First-principles data

## low-density a-InGaZnO4 (ρ = 5.24 g/cm³), O atom (bonded to 2 In and 1 Zn at 1.88 to 2.12 Å), melt-quench model no. 1, without defects
LAK on r²SCAN geometries results
remark: such values missed their lab check; a learned potential made the glass
electric quadrupole coupling constant C_Q of the O-17 nucleus: 3.61 MHz